DFT results

HSE06 predicts that an In dangling bond (back-bonded to two As and one O) near the Al2O3/In-terminated InAs(001) interface (0.7 Å into the InAs from interface 2, the lower cation-terminated (001) face of InAs against Al2O3, total charge 0, reaction: In• + H2O → In-OH + H) (remark: one path at one site in one model; the released atom ends up bonded, not free; an end point may not be fully relaxed; not checked against measurements) has an E_TS relative to neutral DB + H2O(g) of 2.01 eV.